NiIn2Te4 (P-3m1) by r2SCAN+rVV10 -> formation energy from the elements -0.31 eV/atom